| formula | space group | system | method | computed band gap E_g [eV] |
|---|---|---|---|---|
| As4 Ga5 Sb1(010) surface | Cm | slab thickness = 8.1 Å | HSE06@PBE | 1.50 |